Simulation summary

DFT-PBEsol run on ZrRhGa (space group P63/mmc) finished: lowest ω_opt(Γ) (< 0 if imaginary) = 97.46 cm⁻¹